Sc3IrGaAl2Ge2 in Amm2 | rSCAN (remark: doubtful: it includes the strain energy of another functional's geometry) | E_f: -0.94 eV per atom